Simulation summary

When an O atom (bonded to C and Ti, and to Hf of the surface; one of 2 alike) of intact adsorbed Ti(OiPr)4 on (-111)-oriented monoclinic HfO2 after surface hydroxylation (2.3 × 10¹⁴ terminal and 2.3 × 10¹⁴ bridging OH groups/cm²) (adsorbed at an areal density of 0.57/nm²) is calculated with r2SCAN ΔSCF on r2SCAN+rVV10 geometries (remark: its lab check passed, but had no case like this), the O 1s BE (vs. E_vac of the adsorbate-free surface, one-point calibration to experiment) is 536.11 eV, the O 1s BE shift from the substrate signal is 0.90 eV, the initial-state contribution to the O 1s core-level shift relative to the substrate peak is 0.48 eV and the core-hole screening contribution to the O 1s BE shift relative to the substrate signal is 0.42 eV.
We ran DFT-HSE06 on the (Al_Si + Ge_Si) complex in 4H-carborundum (4H polytype, charge 0, spin 1/2, on the hexagonal site of Si and the hexagonal site of Si, about C1 symmetry, nucleus: Si with 4 C at 1.88 to 1.89 Å, 7.88 Å from the atom with the most spin) (remark: probably depends on the cell's size; rough, as it's sensitive to the k-mesh; the isotropic part lacks core polarization) and found that its ²⁹Si isotropic hyperfine coupling constant is 15.6 MHz and its ²⁹Si anisotropic hyperfine parameter b (with A∥ = a + 2b) is -2.45 MHz.
When an In atom (with a share of the trapped electrons; neighbours O at 2.11, 2.22 and 2.27 Å; nearest metal Zn at 2.72 Å; 1.88 Å from the defect) at an O vacancy holding one H (charge -1; as H on metal; the missing O was bonded to 3 In and 1 Zn; nearest metals Zn at 1.8 Å, In at 1.9 Å, Zn at 2.0 Å, In at 2.8 Å and In at 3.7 Å) in In-Zn-O in the amorphous phase (In:Zn at. ratio 1:3) is calculated with DFT-r2SCAN (remark: not checked against measurements; a learned potential made the glass; it may ionize in a larger cell; metals trap two of the electrons, and in HSE06 such forms are almost never as stable as charge +1; includes a lasting rearrangement of the glass; without the cell's charged background, about 0.2 eV higher per unit of positive charge; with the core hole its sign may differ), the initial-state In 1s core-level shift (CLS) from the mean In binding energy in the defect-free film is 0.52 eV and the initial-state In 1s core-level binding energy shift relative to the same atom in the defect-free structure is 0.46 eV.
We ran r2SCAN+rVV10 on the •Ga≡N3 defect near the interface of SiO2 on polar-face Al0.25Ga0.75N (0.6 Å into the Al0.25Ga0.75N from interface 1, the metal face, (0001), of Al0.25Ga0.75N against SiO2, total charge 0, reaction: Ga-H + H′2 → Ga-H′ + HH′) (remark: one path at one site in one model; more than one step, with one saddle converged; not checked against measurements) and found that its activation energy of the forward reaction is 0.52 eV and its activation energy for the reverse reaction, Ea,r is 0.52 eV.
When one H atom on free-standing monolayer 1H-WS2 with a double S vacancy spanning both faces at minimum separation (permeation TS) is calculated with RPBE-D3(0) on r2SCAN+rVV10 geometries, the total magnetic moment μ_tot (spin contribution) is 1 μB.
We ran harmonic transition-state theory on rev-vdW-DF2 on the reaction Pt(CH3)(Cp)* → Pt(CH3)* + (Cp)* on Pt(111) (remark: this method missed its lab check on barriers; the saddle has no imaginary mode on a rigid slab) and found that its log10 of the reverse reaction rate per site in s⁻¹ at unit coverages and 300 °C is 8.0.
When oxygen vacancy near the a-La2O3/a-SiO2 interface (5.9 Å into the amorphous SiO2 from interface 1, total charge +1, reaction: Si-H-Si → Si-Si + H on a nearby anion) is calculated with HISS + transition-state theory with a kT/h prefactor (remark: one path at one site in one model; not checked against measurements), the lg(kf/s⁻¹), ZPE-corrected, at 125 °C is -18.8 and the lg(kf/s⁻¹), ZPE-corrected, at 400 °C is -5.6.
When the mean spectrum of 8 random O atoms in InGaZnO4 quenched into the amorphous state at 270 K ps⁻¹ (defect-free quenched configuration #6, spectral broadening 1 eV, measured ZnO peak used as the energy calibration standard) is calculated with LAK with a full core hole on r2SCAN geometries (remark: such values missed their lab check; a learned potential made the glass), the O K-edge absorption onset at a cross section of 0.25 Mb is 532.01 eV, the O K-edge absorption centroid position in the 528–548 eV window is 538.50 eV and the X-ray energy at which the O K-edge absorption has its only peak is 534.3 eV.
When Al(hfac)Cl2 adsorbed on Al/Cu-terminated η2-CuAl(001) (axes b < c < a) (hfac: hexafluoroacetylacetonate) is calculated with r2SCAN+rVV10//rev-vdW-DF2 (remark: the same calculation in rev-vdW-DF2 missed its lab check on binding energies), the ΔG of adsorption at 200 °C and a pressure of 10 Pa, harmonic adsorbate model is -1.87 eV, the ΔG of adsorption at 300 °C and a pressure of 10 Pa, harmonic adsorbate model is -1.56 eV and the ΔG of adsorption at 400 °C and a pressure of 10 Pa, harmonic adsorbate model is -1.26 eV.
When an excess boron atom in a-Ti42Si8N50 (in one cell, at the most stable site, with nearby atoms N 1.50, N 1.50, Si 2.10, Ti 2.40, Ti 2.81, Ti 2.96, Ti 2.97 Å away, without zero-point energy) is calculated with DFT-r2SCAN (remark: not checked against measurements; the glass itself settled at a site, which makes this unsure; a cell of the glass isn't fully settled; a learned potential made the glass), the ΔE_sol per atom at the most stable site, referenced to α-B (rhombohedral) is -0.91 eV.
We ran rev-vdW-DF2 on CCH2CH2C adsorbed on Ir(111) with an N precoverage of 3.9 nm⁻² (1.03 nm² of surface per periodic cell) (remark: this method missed its lab check on clean surfaces) and found that its formation energy referenced to gas-phase CH4 and H2 is 3.43 eV and its ΔE_ads relative to the clean surface (positive = weaker adsorption) is 0.81 eV.
We ran optB86b-vdW on r2SCAN geometries on Y on Sc's site in ScAl (space group Pm-3m) (rich limits set by the pure elements or spontaneous vacancies, ignoring other compounds) (remark: not checked against measurements) and found that its solution energy of Y under Sc-rich conditions, relative to bulk Y is 0.22 eV and its solution energy of Y under Al-rich conditions, relative to bulk Y is -0.73 eV.